crystal; space group; method; result
CoMoPoO6; P21212; r2SCAN+U+rVV10; "Mo–O nearest-neighbor distance 1.73 Å; Po–O nearest-neighbor distance 2.03 Å; Co–O nearest-neighbor distance 2.06 Å"
Au8In2Sb; P-1; DFT-r2SCAN; "Au–In nearest-neighbor distance 2.76 Å; NN Au–Au separation 2.79 Å; Au–Sb nearest-neighbor distance 2.81 Å"
KMgVF6; Imma, #74; r2SCAN+U; "V–F nearest-neighbor distance 1.91 Å; Mg–F nearest-neighbor distance 1.93 Å; K–F nearest-neighbor distance 2.72 Å"
Bi2CuO3(SO4); C2/c, #15; r2SCAN+U; "S–O nearest-neighbor distance 1.48 Å; Cu–O nearest-neighbor distance 1.96 Å; Bi–O nearest-neighbor distance 2.24 Å"
Pb3Po2I2; C2/m; r2SCAN+rVV10; "Pb–Po nearest-neighbor distance 3.16 Å; Pb–I nearest-neighbor distance 3.22 Å"
Hg(NO3)(OH); P21/c, #14; r2SCAN+rVV10; "H–O nearest-neighbor distance 0.99 Å; N–O nearest-neighbor distance 1.24 Å; Hg–O nearest-neighbor distance 2.10 Å"
MgPtZn; P-62m; DFT-r2SCAN; "Pt–Zn nearest-neighbor distance 2.54 Å; Mg–Pt nearest-neighbor distance 2.77 Å"
Ti2Co2CuAl5; P4/mbm, #127; DFT-r2SCAN; "Co–Al nearest-neighbor distance 2.38 Å; Ti–Co nearest-neighbor distance 2.51 Å; Cu–Al nearest-neighbor distance 2.68 Å"